low-density amorphous structure of InGaZnO4 at 5.53 grams per cubic centimetre, Ga atom (bonded to 4 O; 3.87 Å from the defect) at an O vacancy (charge +2; the missing O was bonded to 3 Ga and 1 Zn; nearest metals Ga at 2.1 Å, Zn at 2.3 Å, Ga at 2.4 Å, Ga at 2.4 Å and Ga at 3.1 Å) | HSE06 on r2SCAN geometries (remark: such values missed their lab check; a learned potential made the glass) | quadrupole coupling C_Q of ⁷¹Ga: 22.3 MHz